Calculated properties

compound; space group; case; method; remark; result
C dangling bond (backed by three Si) with added NH2 near the interface of Al2O3 on 4H-SiC(0001); -; 1.1 Å deep in 4H-SiC, interface 2, C-face (000-1) 4H-SiC/Al2O3; r2SCAN; "one site in one model; shallow levels aren't counted; a lower structure may be missing; the passivant also bonds to other atoms; its depth differs with its charge"; stable charge across the gap of 4H-SiC 0.00 e
gas-phase reaction MgCp(CF3) → MgCp + CF3; -; -; a collision-limit estimate on ωB97M-V//PBE0-D3(BJ); not checked against measurements; "log10 of an upper bound on the high-pressure rate constant in s⁻¹ (200 °C) -15.4; log10 of an upper bound on the high-pressure rate constant in s⁻¹ (300 °C) -9.6; log10 of an upper bound on the high-pressure rate constant in s⁻¹ (400 °C) -5.4"
orthorhombic Sb2Se3; Pnma; I on Se's site, on the 4c site with 3 Sb neighbours at a mean 2.76 Å; DD-RSH-CAM; "a lower state may be missing; this method missed its lab check"; "highest stable charge 1 e; lowest stable charge -1 e"
amorphous ternary oxide containing gallium and zinc in a mole ratio of 1 to 2; -; "H atom (of a hydroxyl; nearest O at 1.005 and 1.72 Å; its O has Ga at 1.94 Å (which has 4 O), Zn at 2.04 Å (4 O), Zn at 2.18 Å (2 O)) at interstitial H (charge -1; as a hydroxyl; nearest metals Ga at 2.5 Å, Zn at 2.6 Å, Zn at 2.7 Å, Zn at 2.8 Å and Ga at 2.8 Å)"; LAK on r2SCAN geometries; "such values missed their lab check, which had only other elements; a learned potential made the glass; metals trap two of the electrons, and in HSE06 such forms are almost never as stable as charge +1"; "quadrupole coupling C_Q of ²H 0.183 MHz; field-gradient asymmetry η 0.04"
aqueous conversion of [Zn(C2H4NO2)3]⁻ (distorted octahedral, singlet, ligand bound by 3 amine N and 3 carboxyl O) to [Zn(C2H4NO2)3(H2O)]⁻ (octahedral, singlet, ligand bound by 3 amine N and 2 carboxyl O); -; "balanced by liquid water; ligand, in any protonation state: glycinate"; r2SCAN-D4/SMD//B3LYP-D4 with no outer waters; not checked against measurements; standard Gibbs energy change at 25 °C 27.8 kJ/mol
α-cristobalite SiO2(101) with 4.9 single silanols per nm²; -; "O atom (in C4H10InO3; bonded to O and In; accepting an H bond from O) of the adsorbed product of the step O-InEt2* + O3 → O-InEt(OOOEt)* (earlier: InEt3 binds at O-H and loses Et as C2H6), coverage 0.61 per nm²"; r2SCAN+rVV10; the product may have lower forms; "bond length O-O 1.43 Å; bond length O-In 2.10 Å; hydrogen-bond length from H to its acceptor (accepted from O) 1.69 Å; height above the adsorbate-free surface's top heavy atom 1.2 Å"
a single Zr adatom on Ir(111); -; -; transition-state theory on RPBE with r2SCAN+rVV10's prefactor; the same calculation in r2SCAN+rVV10 missed its lab check on barriers; "rate per path of hopping in the easiest direction (25 °C) 1e+06 s⁻¹; rate per path of hopping in the easiest direction (100 °C) 2e+07 s⁻¹; rate per path of hopping in the easiest direction (250 °C) 5.8e+08 s⁻¹; rate per path of hopping in the easiest direction (400 °C) 3.8e+09 s⁻¹"
diamond-cubic Ge; Fd-3m, No. 227; C at a substitutional site paired with Ga at a substitutional site, at the measured lattice, charge -1, atom: Ge with 1 C at 2.07 Å and 3 Ge at 2.49 to 2.51 Å, 2.1 Å from the defect; PBEsol ΔSCF on r2SCAN geometries; "such values missed their lab check; one k-point can split like atoms by about 0.3 eV"; core-level Ge 2p binding-energy shift (relative to the perfect crystal) 0.11 eV
CdI2-type HfS2; -; Au interstitial defect; HSE06; "not converged with the cell's size; a lower state may be missing; spin-orbit coupling matters here, and is left out; less sure for a partly filled d or f shell; a charge may not be stable; this method missed its lab check"; "transition level above valence band (+3/+2) 0.39 eV; transition level below conduction band (+3/+2) 1.48 eV"
amorphous form of Ga2O3; -; "O atom (bonded to 3 Ga; 3.02 Å from the defect) at interstitial H (charge +1; as a hydroxyl; nearest metals Ga at 2.5 Å, Ga at 2.5 Å, Ga at 2.8 Å, Ga at 2.9 Å and Ga at 3.2 Å)"; HSE06 on r2SCAN geometries; "such values missed their lab check; a learned potential made the glass; includes a lasting rearrangement of the glass"; quadrupole coupling C_Q of ¹⁷O 6.01 MHz
corundum (Al2O3); -; Rh on the Al site, charge -2, spin 1, about C3 symmetry, nucleus: O with 4 Al at 1.80 to 2.08 Å, 4.25 Å from the atom with the most spin, mean of 3 alike; DD-PBE0 on HSE06 geometries; -; "isotropic ¹⁷O hyperfine coupling a -1.70 MHz; axial ¹⁷O hyperfine coupling b (A∥ = a + 2b) -0.26 MHz; net spin on the atom (in its Voronoi cell) 0.002 electrons"
(100) surface of HfF4; -; reaction Hf* + 4 F* + 4 CH3COOH(g) → Hf vacancy + Hf(CH3COO)4(g) + 4 HF(g) at a top Hf atom (originally bonded to 6 F), A = 1.52 nm² per surface cell; HSE06-D3(BJ)//r2SCAN+rVV10; r2SCAN+rVV10 missed its lab check on which materials etch; overall reaction energy per atom removed 3.58 eV